Calculated properties

[r2SCAN+rVV10] initially clean monoclinic ZrO2(-111) with 10.5 HCl per nm² adsorbed, 1.33 nm² surface cell (remark: a rebuilt layer, which a real surface needn't reach): slab VBM vs. vacuum = -7.10 eV, CBM of the slab vs. vacuum = -3.52 eV